Crystal; System; Method; Remark; log10[k_des(product) (s⁻¹)] at 250 °C; log10 of the reaction probability at 250 °C
a-SiO2 (4.1 OH/nm²); "reaction O-H* + Ru(EtCp)2 → O-Ru(EtCp)* + EtCpH (Ru(EtCp)2 = bis(ethylcyclopentadienyl)ruthenium) at a full inhibitor layer of acetylacetone (enol) (bound by Hacac → C5H7O2* + H*; 0.7 per nm²), 1.45 nm² cell, gas at 10 Pa"; transition-state theory on rev-vdW-DF2//r2SCAN+rVV10; "not checked against measurements; one patch of a glass that a learned potential made; the slab has a lower form; with estimated vibrations"; 1.5; -17.8